chlorinated monoclinic HfO2(-111), with 2.3 terminal Cl and 6.9 bridging Cl per nm², recoil ejection of Cl from the surface, kick along the outward normal to the Cl atom, which has 3 Cl-Hf bonds to the surface and lies 0.47 Å below the highest atom, 1.31 nm² cell at 0 K | r²SCAN | mean Cl–Hf anchoring bond length, pre-kick: 2.85 Å | Bader charge on the kicked Cl atom before the kick: -0.65 e | mean Bader charge on the bonded Hf neighbors before the kick: 2.56 e
Y- and H-doped o-Hf$_{0.5}$Zr$_{0.5}$O$_{2}$ (Pca2₁), Y on 3.12% of cation sites and H on 1.56% of anion sites, zero stress, single Zr$_{16}$Hf$_{15}$YO$_{63}$H SQS, homogeneous polarization switching via Pbcm, O ions crossing the cation planes | HSE06 on r2SCAN+rVV10 geometries (remark: not checked against measurements) | energy barrier to polarisation reversal, ΔE$_{b}$: 176.8 meV per formula unit
hydroxylated anatase TiO2(001), with 4.7 terminal OH per nm², reaction O-Ti(NEtMe)3* + H2O → O-Ti(NEtMe)2(OH)* + HNEtMe (co-reactant's ligand exchange; following O-H* + Ti(NEtMe)4 → O-Ti(NEtMe)3* + HNEtMe; the grafted Ti is bonded to one O of the surface), 1.28 nm² cell | r2SCAN+rVV10 (remark: not checked against measurements; the starting surface has a lower form) | precursor-state adsorption energy before reaction (negative = bound): -0.43 eV | ΔE$_{rxn}$ from the separated reactants to the separated products: -0.51 eV | energy change from separated reactants to products still adsorbed on the surface: -0.97 eV | product desorption energy: 0.46 eV
N$_{2}$H$_{4}$(ads) → NH$_{2}$NH(ads) + H(ads) on Mo(321) at a F precoverage of 10.8 nm⁻², periodic surface cell of 1.11 square nanometres | RPBE//rev-vdW-DF2 (remark: the layer rearranges into a higher form than its reference, and a lower one may exist) | energy barrier for the surface reaction from the adsorbed initial state: 0.96 eV
Si(100)-(2×1), with one NH2 and one H on each dimer, and every NH2 on the same side of the row, band of the C-C stretch of CH3 bonded to C (mixed with the N-C stretch of CH2 bonded to C and N; the lower in wavenumber of 2 such; 2 modes per cell) at the reacting site after the step N-H* + Hf(NEtMe)4 → N-Hf(NEtMe)3* + HNEtMe, 1.2 nm² cell | r2SCAN+rVV10 (remark: not checked against measurements; the product may have lower forms) | absolute IR intensity A per cell (E-field perpendicular to the surface): 28 km/mol
bare α-Al$_{2}$O$_{3}$(0001), recoil ejection of Al from the surface, 24.06 eV recoil of the topmost Al atom (3 Al-O bonds to the surface) at 50° to the outward normal, random open azimuth, 1.37 nm² supercell, 0 K, one trajectory | r2SCAN molecular dynamics | atomic-sphere magnetic moment of the Al at t = 57.26 fs: 0.00 μB | atomic-sphere magnetic moment of the Al at t = 70.93 fs: 0.05 μB
C interstitial near the SiO$_{2}$/4H-SiC(1$\bar{1}$00) interface, in a-SiO$_{2}$, 5.7 Å from interface 1, bonded to 1 O + 1 Si for q = +2 and 1 O + 2 Si for q = -2 | TASK (remark: one site in one model; includes a wider rearrangement of the stack; its depth differs with its charge; the same calculation in HSE06 missed its lab check) | defect level (+2/0) above E$_{V}$ of 4H-SiC: 0.28 eV
amorphous Ru72Ta18N10, melt-quenched | r2SCAN on PBEsol geometries (remark: a learned potential made the glass) | D(E$_{F}$): 0.79 states/(eV atom)
chlorine-terminated (101) surface of α-cristobalite SiO$_{2}$ with 4.9 Cl atoms/nm², O atom (in O3; bonded to O, and to Cl of the surface) of reacted O3 (turned into ClO3 (with Cl from the slab, on Si)), adsorbed at an areal density of 0.61/nm² | HSE06 ΔSCF on r2SCAN+rVV10 geometries (remark: not checked against measurements; other products may be lower; less sure, as electrons probably drifted into a level that the hole pulls down) | O 1s binding energy minus that of O bonded to O in gaseous O$_{3}$: -0.41 eV
the (41-53) twin boundary in WC-type TaN | r²SCAN (remark: not checked against measurements) | single-crystal cleavage work parallel to the boundary planes: 6.71 J/m2
zinc-blende GaAs (space group F-43m), Ir on Ga's site, charge +1, spin 1/2, about C3v symmetry, nucleus: Ga with 4 As at 2.45 to 2.46 Å, 7.02 Å from the atom with the most spin, mean of 3 alike | HSE06 (remark: sensitive to the k-mesh) | local spin population from Voronoi analysis: 0.003 electrons | s-orbital spin population in the atom's PAW sphere: 0.001 electrons | site-projected net spin of p character (PAW sphere): 0.002 electrons
clean silver (111) surface, ordered monolayer of the phosphonic acid C10H6F17O3P (R-PO(OH)2 → RPO3* + H2, R = 1H,1H,2H,2H-perfluorodecyl) | optB88-vdW on rev-vdW-DF2 geometries (remark: not checked against measurements; a small difference, which magnifies errors) | incremental reaction energy per added molecule (2.32 → 2.78 nm⁻², negative if exothermic): -1.7 eV | incremental reaction energy per added molecule (2.78 → 3.47 nm⁻², negative if exothermic): -1.5 eV
SZn (space group F$\bar{4}$3m), P_S at the Zn core of the 30° Shockley partial dislocation, Burgers vector 1/6⟨112⟩, line along ⟨110⟩, glide plane (111), core structure: glide set, unreconstructed, one defect per 15.2 Å of line | r²SCAN (remark: not checked against measurements) | bulk defect level (0/-1) above E$_{v}$: 0.46 eV
adsorbate-free AlN(10$\bar{1}$0), ordered monolayer of the alcohol C18H38O (R-OH → RO* + H*, R = octadecyl, H* on a surface anion), molecular coverage 4.32 nm⁻², 2 per periodic cell | rev-vdW-DF2 (remark: not checked against measurements) | SAM formation energy per molecule vs the unfunctionalized surface and gas-phase precursor (negative if exothermic): -4.57 eV | SAM formation energy per area vs the unfunctionalized surface and gas-phase precursor (favorable when negative): -19.7 eV/nm²
scandium-doped HfO$_{2}$ in the polar Pca2_1 phase, Sc on 12.5% of cation sites with compensating V_O on 3.12% of O sites, epitaxial constraint: polar phase (001), biaxial strain 0%, orientation of lowest energy for this phase, 1 SQS, Hf$_{28}$Sc$_{4}$O$_{62}$ | r²SCAN (remark: not checked against measurements) | energy above the polar Pca2_1 film: 0.0 meV per formula unit
(100) surface of Si$_{0.5}$Ge$_{0.5}$ in the 2×1 reconstruction with one H at each end of every dimer, etch step H2O2(g) → H2O (near the surface, with no covalent bond to it) + O (on a further Ge and its neighbour Si), with the surface's Ge-Si parted (the first reaction of H2O2 near the Si-Si back bond of (*GeH)(*Si)2SiH), near the site: one Si that starts bonded to Si at 2.35, Ge at 2.38, Ge at 2.40 and Ge at 2.41 Å, 1.22 nm² cell | r2SCAN+rVV10 (remark: a structure isn't fully relaxed; one random arrangement of the alloy) | TS bond distance of the O–O bond cleaved in the reaction: 1.74 Å | lower limit on the imaginary-mode frequency ν$_{i}$ at the saddle point: 385 cm^-1
surface-fluorinated monoclinic ZrO$_{2}$($\bar{1}$11) (F coverage: 18.0 atoms/nm²), reaction Zr(NH2)3* + F* + NH3(g) → Zr(NH2)4* + HF(g) at a top Zr atom (originally bonded to 6 F; already out on the surface, 6.4 Å from its lattice site), rebuilt surface, 1.33 nm² simulation cell | ωB97M-V//r2SCAN+rVV10 (remark: not checked against measurements; a state may be metastable; includes a rearrangement of the surface; the surface has many rebuilt forms, and lower ones may exist; the surface is metastable, as it has a lower form) | reaction energy of the ligand's uptake: 0.94 eV
amorphous Al$_{2}$O$_{3}$ film on amorphous SiO$_{2}$, O atom (bonded to 1 H at 0.97 Å, 1 Si at 1.68 Å and 1 Al at 2.01 Å; bonded to the added H; 0.5 Å into the amorphous SiO2 from the interface) at an O vacancy with added 2 H (charge +4; 1.4 Å into the amorphous Al2O3 from the interface) in a stack | PBEsol ΔSCF on HSE06 geometries (remark: atoms' shifts narrowly missed their lab check; one small model of the interface; includes a wider rearrangement of the stack; an unsure alignment; the passivant doesn't stay bonded at the defect; includes this model's interface dipole) | O 1s XPS peak shift toward higher binding energy from the average position inside the amorphous Al$_{2}$O$_{3}$ before the defect is introduced: 3.90 eV | O 1s initial-state shift with respect to the average binding energy in the interior of the amorphous Al$_{2}$O$_{3}$ without the defect: 3.30 eV | total minus initial-state O 1s BE shift, both measured from the mean line inside the amorphous Al$_{2}$O$_{3}$ with the defect absent: 0.60 eV
SiH4 adsorbed on Si-terminated TaSi2(10-12) precovered with 6.5 I per nm², 1.53 nm² cell | r2SCAN+rVV10//rev-vdW-DF2 (remark: the same calculation in rev-vdW-DF2 missed its lab check on clean surfaces; the surface itself rearranges; an adsorbed state may be short-lived; the search may have missed a lower arrangement of the layer; the clean surface was searched harder than the layer; it binds differently on the clean surface) | ΔE$_{ads}$ relative to the clean surface (positive = weaker adsorption): 0.65 eV
loss of CH$_{3}$CH(CH$_{2}$)CH$_{3}$ from adsorbed Zr(CH$_{3}$CH(CH$_{2}$)CH$_{3}$)Br$_{3}$, giving ZrBr$_{3}$* + CH$_{3}$CH(CH$_{2}$)CH$_{3}$* on Al-terminated D023-ZrAl$_{3}$(110) | optB88-vdW//rev-vdW-DF2 (remark: this method puts whole depositions too far uphill) | ΔE$_{rxn}$ (species adsorbed separately): 0.30 eV
GaInO$_{4}$Zn (space group P2/m), Zn-on-Ga antisite paired with the O vacancy, Ga and Zn ordered in rows, charge 0, spin 1/2, on the O site with 2 Ga and 2 Zn at a mean 1.99 Å, about Cs symmetry, nucleus: Ga with 5 O at 1.86 to 2.17 Å, 3.35 Å from the atom with the most spin, mean of 2 alike | PBEsol on HSE06 geometries (remark: this charge is never the stable one) | e²qQ/h for ⁶⁹Ga: 9.03 MHz | local spin population from Voronoi analysis: 0.003 electrons
amorphous indium gallium zinc oxide with an atomic ratio of In:Ga:Zn = 5:1:6, O atom (bonded to 2 In and 2 Zn; 3.33 Å from the defect) at an O vacancy (charge 0; the missing O was bonded to 4 Zn; nearest metals Zn at 1.6 Å, Zn at 1.6 Å, Zn at 1.7 Å, Zn at 2.1 Å and Ga at 3.5 Å) | HSE06 on r2SCAN geometries (remark: such values missed their lab check; a learned potential made the glass) | NQCC C_Q for ¹⁷O: -2.18 MHz
dissociation of adsorbed CH$_{3}$OH to adsorbed CH$_{3}$ and OH on the Ru(0001) surface with CH$_{2}$CHCH$_{2}$ preadsorbed at a coverage of 2.9 nm⁻², periodic surface cell of 1.02 square nanometres | RPBE//rev-vdW-DF2 (remark: not checked against measurements) | ΔE$_{rxn}$ (species adsorbed separately): -0.14 eV
PtAl2 (space group Fm-3m) | PBEsol + non-self-consistent spin-orbit coupling on rescaled r2SCAN geometries (remark: not checked against measurements) | bulk Sharvin conductance per unit area in the [001] direction at 300 K: 0.869 ×10¹⁵ S/m²